Relaxed structures from a DFT study of a Ga vacancy near the interface of pseudomorphic Al0.5Ga0.5N on GaN(0001)

They can include metastable forms and reference structures, such as a clean host or a free molecule. Learned potentials proposed many of the starting structures, and made any amorphous part.

A periodic cell (Al80Ga239N320, net moment 3 μB), relaxed in HSE06:
639
Lattice="12.7344 11.0283 0 -12.7344 11.0283 0 0 0 25.6158" pbc="T T T"
N -0.004 1.841 0.727
N -4.779 4.592 0.682
N -1.592 4.596 0.726
N 1.586 4.596 0.683
N 4.766 4.604 0.732
N -6.37 7.348 0.683
N -3.182 7.349 0.727
N -0.005 7.352 0.682
N 3.181 7.357 0.727
N 6.365 7.351 0.682
N -11.141 10.111 0.726
N -7.963 10.093 0.687
N -4.773 10.099 0.732
N -1.595 10.109 0.682
N 1.592 10.112 0.726
N 4.772 10.108 0.681
N 7.961 10.111 0.726
N 11.141 10.11 0.681
N -9.568 12.872 0.687
N -3.172 12.873 0.691
N 0.007 12.869 0.728
N 3.183 12.865 0.681
N 6.368 12.867 0.726
N 9.546 12.865 0.681
N -4.765 15.632 0.691
N -1.586 15.628 0.729
N 1.591 15.621 0.682
N 4.778 15.623 0.726
N -3.178 18.386 0.728
N 0 18.38 0.682
N 3.184 18.376 0.728
N -6.368 12.867 0.894
Ga -3.19 3.673 1.335
Ga 0.002 3.68 1.35
Ga 3.173 3.678 1.345
Ga -4.781 6.428 1.336
Ga -1.588 6.435 1.349
Ga 1.584 6.433 1.336
Ga 4.777 6.444 1.35
Ga -6.372 9.182 1.345
Ga -0.006 9.188 1.334
Ga 3.187 9.196 1.349
Ga 6.362 9.188 1.334
Ga 9.556 9.197 1.349
Ga -7.989 11.931 1.312
Ga -4.747 11.938 1.329
Ga -1.588 11.944 1.339
Ga 4.771 11.944 1.335
Ga 7.962 11.95 1.348
Ga 11.134 11.945 1.336
Ga 1.599 11.951 1.349
Ga -6.362 14.735 1.329
Ga -3.182 14.706 1.347
Ga 3.179 14.7 1.335
Ga 6.372 14.706 1.349
Ga -4.777 17.469 1.339
Ga 1.586 17.456 1.337
Ga 4.78 17.461 1.35
Ga -0.006 20.216 1.335
Ga -9.553 9.186 1.352
Ga -3.175 9.187 1.35
Ga -11.148 11.949 1.352
Ga 0.007 14.708 1.351
Ga -1.585 17.467 1.35
N -3.187 3.675 3.296
N 0 3.678 3.305
N 3.179 3.677 3.301
N -4.778 6.431 3.297
N -1.591 6.434 3.305
N 1.588 6.433 3.297
N 4.776 6.438 3.305
N -9.552 9.189 3.306
N -6.37 9.187 3.301
N -3.181 9.189 3.305
N -0.002 9.19 3.296
N 3.184 9.193 3.304
N 6.365 9.19 3.296
N 9.552 9.193 3.305
N -11.145 11.948 3.306
N -7.969 11.942 3.289
N -4.767 11.945 3.3
N -1.591 11.946 3.298
N 1.594 11.949 3.305
N 4.773 11.946 3.296
N 7.96 11.949 3.304
N 11.139 11.947 3.297
N -6.366 14.714 3.3
N -3.184 14.705 3.303
N 0.002 14.706 3.306
N 3.181 14.703 3.297
N 6.368 14.705 3.304
N -4.777 17.464 3.298
N -1.59 17.464 3.306
N 1.589 17.46 3.297
N 4.776 17.462 3.305
N -0.003 20.218 3.296
Ga -0.004 1.838 3.933
Ga -4.775 4.595 3.936
Ga -1.594 4.595 3.933
Ga 1.59 4.597 3.938
Ga 4.774 4.597 3.931
Ga -6.367 7.351 3.938
Ga -3.185 7.351 3.933
Ga 0 7.354 3.936
Ga 3.181 7.353 3.933
Ga 6.367 7.355 3.936
Ga -11.145 10.109 3.933
Ga -7.96 10.109 3.934
Ga -4.776 10.108 3.931
Ga -1.591 10.109 3.936
Ga 1.59 10.109 3.932
Ga 4.776 10.11 3.935
Ga 7.957 10.109 3.932
Ga 11.143 10.111 3.936
Ga -9.552 12.867 3.934
Ga -6.369 12.866 3.912
Ga -3.181 12.867 3.935
Ga 0 12.866 3.934
Ga 3.185 12.867 3.936
Ga 6.365 12.866 3.932
Ga 9.55 12.867 3.936
Ga -4.775 15.627 3.935
Ga -1.591 15.625 3.935
Ga 1.593 15.624 3.937
Ga 4.774 15.622 3.933
Ga -3.184 18.382 3.933
Ga 0.001 18.382 3.936
Ga 3.182 18.378 3.933
N -0.002 1.838 5.892
N -4.776 4.595 5.894
N -1.594 4.595 5.892
N 1.59 4.596 5.894
N 4.774 4.596 5.891
N -6.368 7.352 5.895
N -3.185 7.352 5.892
N -0.001 7.353 5.894
N 3.182 7.353 5.892
N 6.366 7.353 5.894
N -11.144 10.109 5.892
N -7.96 10.109 5.892
N -4.776 10.109 5.891
N -1.592 10.109 5.894
N 1.59 10.109 5.892
N 4.775 10.11 5.893
N 7.958 10.109 5.892
N 11.142 10.11 5.894
N -9.552 12.867 5.892
N -6.369 12.866 5.88
N -3.184 12.867 5.893
N -0.001 12.866 5.893
N 3.183 12.866 5.894
N 6.366 12.866 5.892
N 9.55 12.867 5.894
N -4.776 15.624 5.893
N -1.592 15.624 5.894
N 1.592 15.624 5.894
N 4.774 15.623 5.892
N -3.184 18.381 5.893
N 0 18.381 5.894
N 3.182 18.38 5.893
Ga -3.185 3.676 6.526
Ga -0.002 3.676 6.526
Ga 3.183 3.677 6.525
Ga -4.776 6.433 6.527
Ga -1.593 6.433 6.526
Ga 1.591 6.434 6.526
Ga 4.774 6.433 6.525
Ga -9.552 9.19 6.525
Ga -6.368 9.191 6.525
Ga -3.185 9.19 6.525
Ga -0.001 9.191 6.526
Ga 3.182 9.19 6.526
Ga 6.366 9.191 6.526
Ga 9.549 9.191 6.526
Ga -11.144 11.947 6.525
Ga -7.958 11.949 6.521
Ga -4.779 11.948 6.521
Ga -1.592 11.948 6.526
Ga 1.591 11.947 6.526
Ga 4.775 11.947 6.526
Ga 7.957 11.947 6.526
Ga 11.142 11.948 6.526
Ga -6.369 14.702 6.521
Ga -3.184 14.705 6.525
Ga -0.001 14.704 6.527
Ga 3.183 14.704 6.527
Ga 6.366 14.704 6.526
Ga -4.776 17.462 6.526
Ga -1.593 17.462 6.527
Ga 1.591 17.462 6.527
Ga 4.774 17.461 6.526
Ga -0.001 20.219 6.527
N -3.185 3.676 8.484
N -0.002 3.676 8.486
N 3.182 3.676 8.482
N -4.776 6.433 8.484
N -1.593 6.433 8.486
N 1.591 6.434 8.484
N 4.774 6.433 8.485
N -9.552 9.19 8.485
N -6.368 9.19 8.482
N -3.185 9.19 8.485
N -0.001 9.19 8.484
N 3.182 9.19 8.486
N 6.366 9.191 8.483
N 9.549 9.19 8.486
N -11.144 11.947 8.485
N -7.96 11.948 8.48
N -4.778 11.947 8.482
N -1.593 11.947 8.483
N 1.59 11.947 8.486
N 4.774 11.947 8.484
N 7.957 11.947 8.486
N 11.141 11.947 8.484
N -6.369 14.704 8.482
N -3.185 14.705 8.482
N -0.001 14.704 8.486
N 3.183 14.704 8.484
N 6.366 14.704 8.486
N -4.776 17.462 8.483
N -1.593 17.462 8.486
N 1.591 17.462 8.484
N 4.774 17.461 8.486
N -0.001 20.219 8.484
Ga -0.002 1.837 9.119
Ga -4.776 4.596 9.117
Ga -1.594 4.595 9.119
Ga 1.592 4.596 9.116
Ga 4.773 4.594 9.117
Ga -6.367 7.353 9.116
Ga -3.186 7.352 9.119
Ga 0 7.353 9.116
Ga 3.181 7.352 9.119
Ga 6.367 7.353 9.116
Ga -11.145 10.109 9.119
Ga -7.959 10.111 9.114
Ga -4.778 10.109 9.117
Ga -1.592 10.11 9.116
Ga 1.589 10.108 9.119
Ga 4.775 10.11 9.117
Ga 7.957 10.109 9.119
Ga 11.142 10.11 9.117
Ga -9.55 12.867 9.114
Ga -6.37 12.866 9.117
Ga -3.184 12.867 9.114
Ga -0.002 12.866 9.119
Ga 3.183 12.867 9.117
Ga 6.365 12.866 9.119
Ga 9.55 12.867 9.117
Ga -4.776 15.624 9.114
Ga -1.594 15.623 9.119
Ga 1.592 15.624 9.117
Ga 4.773 15.623 9.119
Ga -3.186 18.38 9.119
Ga 0 18.381 9.117
Ga 3.181 18.38 9.119
N -0.004 1.837 11.079
N -4.775 4.596 11.074
N -1.596 4.594 11.079
N 1.592 4.596 11.073
N 4.771 4.594 11.078
N -6.367 7.353 11.073
N -3.188 7.351 11.079
N 0 7.353 11.073
N 3.18 7.351 11.079
N 6.368 7.353 11.073
N -11.147 10.108 11.079
N -7.958 10.111 11.072
N -4.779 10.108 11.078
N -1.591 10.11 11.073
N 1.588 10.108 11.079
N 4.776 10.11 11.074
N 7.955 10.108 11.079
N 11.143 10.11 11.074
N -9.55 12.867 11.072
N -6.371 12.865 11.077
N -3.183 12.867 11.072
N -0.004 12.865 11.079
N 3.184 12.867 11.074
N 6.363 12.865 11.079
N 9.551 12.867 11.074
N -4.775 15.624 11.072
N -1.596 15.622 11.079
N 1.593 15.625 11.074
N 4.771 15.622 11.079
N -3.188 18.379 11.079
N 0.001 18.382 11.074
N 3.18 18.379 11.079
Ga -3.187 3.675 11.716
Ga 0 3.677 11.705
Ga 3.18 3.675 11.715
Ga -4.779 6.432 11.716
Ga -1.592 6.434 11.705
Ga 1.588 6.432 11.716
Ga 4.776 6.434 11.704
Ga -9.55 9.191 11.704
Ga -6.371 9.189 11.715
Ga -3.183 9.191 11.704
Ga -0.004 9.189 11.716
Ga 3.184 9.191 11.706
Ga 6.363 9.189 11.716
Ga 9.551 9.191 11.706
Ga -11.142 11.948 11.704
Ga -7.963 11.946 11.715
Ga -4.775 11.948 11.704
Ga -1.596 11.946 11.715
Ga 1.592 11.948 11.706
Ga 4.772 11.946 11.717
Ga 7.959 11.948 11.706
Ga 11.139 11.946 11.716
Ga -6.367 14.705 11.704
Ga -3.188 14.703 11.715
Ga 0 14.705 11.705
Ga 3.18 14.703 11.717
Ga 6.368 14.705 11.706
Ga -4.779 17.46 11.715
Ga -1.591 17.462 11.705
Ga 1.588 17.46 11.716
Ga 4.776 17.462 11.705
Ga -0.004 20.217 11.716
N -3.215 3.659 13.684
N 0.029 3.694 13.659
N 3.152 3.659 13.683
N -4.807 6.416 13.683
N 1.56 6.416 13.683
N -1.562 6.451 13.66
N 4.805 6.451 13.659
N -9.522 9.208 13.659
N -6.399 9.173 13.683
N -3.154 9.208 13.659
N -0.031 9.173 13.683
N 3.213 9.208 13.66
N 6.336 9.173 13.684
N 9.58 9.208 13.66
N -7.99 11.93 13.682
N -1.623 11.93 13.683
N 4.744 11.93 13.684
N 11.111 11.93 13.684
N -11.113 11.965 13.659
N -4.746 11.965 13.659
N 1.621 11.965 13.66
N 7.988 11.965 13.66
N -6.338 14.722 13.659
N -3.215 14.687 13.683
N 0.03 14.722 13.659
N 3.152 14.687 13.684
N 6.397 14.722 13.66
N -4.807 17.444 13.683
N 1.56 17.444 13.684
N -1.562 17.48 13.659
N 4.805 17.479 13.659
N -0.032 20.201 13.683
Ga 0.001 1.84 14.278
Al -4.778 4.594 14.265
Ga -1.591 4.597 14.278
Al 1.589 4.595 14.264
Ga 4.777 4.597 14.277
Al -6.37 7.351 14.264
Ga -3.182 7.354 14.278
Al -0.003 7.352 14.265
Ga 3.185 7.354 14.278
Al 6.365 7.352 14.264
Ga -11.141 10.111 14.277
Al -7.962 10.109 14.263
Ga -4.774 10.111 14.277
Al -1.594 10.109 14.264
Ga 1.593 10.111 14.278
Al 4.773 10.108 14.265
Ga 7.96 10.111 14.278
Al 11.14 10.109 14.265
Al -9.553 12.866 14.263
Ga -6.366 12.868 14.276
Al -3.186 12.866 14.263
Ga 0.001 12.868 14.278
Al 3.181 12.865 14.265
Ga 6.368 12.868 14.278
Al 9.548 12.866 14.265
Al -4.778 15.623 14.264
Ga -1.59 15.625 14.277
Al 1.59 15.623 14.265
Ga 4.777 15.625 14.278
Ga -3.182 18.382 14.278
Al -0.002 18.38 14.265
Ga 3.185 18.382 14.278
N 0.027 1.855 16.236
N -4.809 4.576 16.161
N -1.565 4.612 16.236
N 1.557 4.577 16.16
N 4.803 4.612 16.235
N -6.401 7.333 16.16
N -0.034 7.334 16.161
N 6.334 7.334 16.16
N -3.156 7.369 16.236
N 3.211 7.369 16.236
N -11.115 10.126 16.235
N -7.993 10.091 16.159
N -4.748 10.126 16.235
N -1.625 10.091 16.16
N 1.619 10.126 16.237
N 4.742 10.09 16.162
N 7.987 10.126 16.237
N 11.109 10.091 16.161
N -9.585 12.848 16.159
N -3.217 12.848 16.16
N 3.15 12.847 16.161
N 9.517 12.848 16.161
N -6.34 12.883 16.235
N 0.028 12.883 16.236
N 6.395 12.883 16.237
N -4.809 15.605 16.16
N -1.563 15.641 16.235
N 1.559 15.605 16.161
N 4.803 15.64 16.236
N -3.155 18.397 16.236
N -0.033 18.362 16.161
N 3.211 18.397 16.236
Ga -3.194 3.671 16.805
Al 0.004 3.679 16.8
Ga 3.172 3.671 16.801
Ga -4.786 6.428 16.804
Al -1.588 6.437 16.8
Ga 1.581 6.428 16.805
Al 4.779 6.437 16.799
Al -9.547 9.193 16.799
Ga -6.378 9.184 16.801
Al -3.179 9.193 16.799
Ga -0.011 9.185 16.805
Al 3.188 9.193 16.801
Ga 6.357 9.185 16.805
Al 9.555 9.193 16.801
Ga -7.97 11.942 16.802
Ga -1.601 11.942 16.803
Ga 4.765 11.942 16.805
Ga 11.132 11.942 16.805
Al -11.139 11.95 16.799
Al -4.771 11.951 16.798
Al 1.596 11.95 16.8
Al 7.963 11.95 16.801
Al -6.363 14.708 16.798
Ga -3.193 14.7 16.801
Al 0.005 14.708 16.8
Ga 3.174 14.699 16.805
Al 6.371 14.707 16.8
Ga -4.785 17.457 16.803
Al -1.587 17.465 16.8
Ga 1.582 17.456 16.805
Al 4.78 17.464 16.8
Ga -0.01 20.214 16.805
N 0.032 3.696 18.694
N -1.559 6.453 18.695
N 4.808 6.455 18.693
N -9.519 9.21 18.693
N -3.15 9.21 18.693
N 3.216 9.21 18.695
N 9.584 9.21 18.695
N -11.111 11.967 18.693
N -4.743 11.967 18.693
N 1.625 11.967 18.695
N 7.992 11.967 18.695
N -6.334 14.724 18.693
N 0.034 14.724 18.694
N 6.4 14.724 18.695
N -1.558 17.482 18.695
N 4.808 17.48 18.694
N -3.216 3.658 18.764
N 3.149 3.659 18.759
N -4.808 6.415 18.764
N 1.558 6.416 18.764
N -6.4 9.17 18.759
N -0.034 9.173 18.765
N 6.335 9.171 18.765
N -7.992 11.929 18.762
N -1.623 11.929 18.762
N 4.743 11.928 18.764
N 11.11 11.929 18.764
N -3.214 14.688 18.758
N 3.151 14.686 18.764
N -4.807 17.445 18.762
N 1.56 17.443 18.764
N -0.032 20.201 18.764
Ga 0.007 1.844 19.333
Al -4.782 4.592 19.332
Ga -1.585 4.6 19.333
Al 1.584 4.593 19.332
Ga 4.779 4.601 19.328
Al -6.374 7.348 19.332
Al 6.361 7.348 19.334
Ga -3.177 7.358 19.334
Al -0.008 7.35 19.333
Ga 3.191 7.357 19.334
Ga -11.134 10.115 19.334
Al -7.965 10.104 19.329
Ga -4.769 10.111 19.328
Al -1.6 10.107 19.334
Ga 1.599 10.114 19.334
Al 4.769 10.105 19.333
Ga 7.966 10.114 19.334
Al 11.136 10.106 19.333
Al -9.559 12.865 19.329
Ga -6.361 12.871 19.328
Al -3.188 12.866 19.326
Ga 0.007 12.871 19.334
Al 3.177 12.863 19.333
Ga 6.375 12.871 19.334
Al 9.544 12.863 19.333
Al -4.779 15.621 19.326
Ga -1.583 15.629 19.333
Al 1.586 15.62 19.332
Ga 4.783 15.628 19.333
Ga -3.176 18.385 19.334
Al -0.006 18.378 19.333
Ga 3.191 18.385 19.333
N -4.812 4.574 21.225
N 1.553 4.577 21.225
N -6.403 7.33 21.225
N -0.038 7.334 21.226
N 6.332 7.329 21.228
N -7.992 10.086 21.218
N -1.631 10.092 21.227
N 4.74 10.088 21.226
N 11.108 10.09 21.226
N 3.149 12.846 21.225
N 9.514 12.846 21.225
N -9.588 12.851 21.218
N -3.218 12.852 21.216
N -4.806 15.602 21.216
N 1.558 15.603 21.225
N -0.034 18.362 21.226
N 0.029 1.857 21.294
N -1.564 4.614 21.295
N 4.8 4.611 21.285
N -3.155 7.371 21.295
N 3.213 7.37 21.295
N -11.111 10.129 21.297
N -4.75 10.124 21.285
N 1.62 10.127 21.295
N 7.989 10.126 21.295
N -6.341 12.883 21.297
N 0.03 12.885 21.295
N 6.397 12.883 21.295
N -1.56 15.643 21.295
N 4.805 15.64 21.295
N -3.153 18.398 21.295
N 3.214 18.397 21.294
Al -4.777 11.954 21.848
Al -6.363 14.702 21.846
Ga -3.195 3.67 21.863
Al 0.003 3.68 21.864
Ga 3.171 3.671 21.859
Ga -4.786 6.426 21.863
Al -1.589 6.438 21.864
Ga 1.579 6.429 21.863
Al 4.779 6.432 21.866
Al -9.543 9.194 21.865
Ga -6.379 9.183 21.859
Al -3.183 9.196 21.866
Ga -0.013 9.187 21.864
Al 3.188 9.193 21.865
Ga 6.357 9.182 21.864
Al 9.556 9.194 21.864
Ga -7.962 11.947 21.854
Ga -1.606 11.946 21.865
Ga 4.765 11.94 21.863
Al 7.963 11.949 21.864
Ga 11.131 11.942 21.862
Al -11.137 11.953 21.865
Al 1.596 11.951 21.864
Ga -3.193 14.7 21.862
Al 0.006 14.708 21.864
Ga 3.174 14.698 21.863
Al 6.372 14.706 21.864
Ga -4.784 17.452 21.865
Al -1.585 17.466 21.864
Ga 1.582 17.456 21.862
Al 4.78 17.463 21.864
Ga -0.009 20.214 21.864
N -4.568 11.874 23.71
N -6.328 14.924 23.71
N -3.219 3.655 23.822
N 0.03 3.699 23.76
N 3.136 3.665 23.822
N -4.809 6.408 23.822
N 1.553 6.419 23.822
N -1.558 6.452 23.76
N 4.802 6.46 23.762
N -9.524 9.193 23.762
N -6.402 9.156 23.822
N -3.148 9.201 23.762
N -0.037 9.173 23.823
N 3.216 9.214 23.76
N 6.333 9.17 23.823
N 9.588 9.216 23.76
N -8.19 11.815 23.767
N -1.611 11.934 23.825
N 4.742 11.927 23.822
N 11.102 11.929 23.821
N -11.128 11.971 23.761
N 1.632 11.968 23.759
N 7.992 11.967 23.76
N -3.203 14.694 23.824
N 0.04 14.726 23.76
N 3.151 14.683 23.822
N 6.402 14.722 23.76
N 1.556 17.438 23.822
N -4.797 17.454 23.825
N -1.552 17.487 23.76
N 4.81 17.476 23.761
N -0.034 20.201 23.823
Ga -0.009 1.845 24.39
Al -4.78 4.59 24.398
Ga -1.591 4.599 24.389
Al 1.578 4.601 24.399
Ga 4.755 4.598 24.405
Al -6.37 7.339 24.399
Ga -3.178 7.35 24.39
Al 6.364 7.347 24.397
Al -0.008 7.354 24.398
Ga 3.183 7.361 24.39
Ga -11.137 10.114 24.388
Al -7.961 10.063 24.415
Ga -4.784 10.093 24.405
Al -1.6 10.111 24.397
Ga 1.595 10.114 24.389
Al 4.771 10.106 24.397
Ga 7.963 10.112 24.389
Al 11.14 10.11 24.398
Al -9.593 12.89 24.415
Al -3.16 12.89 24.418
Ga 0.016 12.872 24.39
Al 3.183 12.863 24.398
Ga 6.372 12.868 24.389
Al 9.543 12.864 24.398
Al -4.744 15.635 24.418
Ga -1.574 15.634 24.391
Al 1.591 15.62 24.398
Ga 4.781 15.622 24.389
Ga -3.17 18.393 24.39
Al -0.001 18.381 24.398
Ga 3.185 18.37 24.391
